SevenNet-l3i5+D3(BJ) (machine-learned potential) predicts that Cs₄SnPI₃ (P-6m2) has a formation energy of -1.08 eV/atom.
r2SCAN+rVV10 predicts that AgCu₅Sn₂ (Pm) (remark: doubtful: it includes the strain energy of another functional's geometry) has a formation energy of 0.05 eV/atom.